First-principles data

[PBEsol] amorphous SiO2 surface with 4.1 OH groups per nm², band of the antisymmetric C-H stretch of CH2 bonded to C and Si (mixed with the antisymmetric C-H stretch of CH2 bonded to two C; one mode per cell) at the reacting site after the step O-H* + O-Si(nPr)Cl2* → (O)2Si(nPr)Cl* + HCl (earlier: Si(nPr)Cl3 binds at O-H and loses Cl as HCl), 1.5 nm² surface cell (remark: not checked against measurements; one small patch, and a learned potential made the glass; the product may have lower forms): infrared intensity (per cell, field normal to the surface) = 0.0 km/mol
[PBEsol ΔSCF on r2SCAN+rVV10 geometries] HfO2(-111) (monoclinic, clean surface), Cl atom (bonded to Ta; Cl-Ta 2.32 Å) of intact adsorbed TaCl5, coverage 0.76 × 10¹⁴ cm⁻² (remark: its lab check passed, but had no case like this): core-level Cl 2p3/2 binding energy (from the vacuum level of the adsorbate-free surface, calibrated to one measured line) = 203.82 eV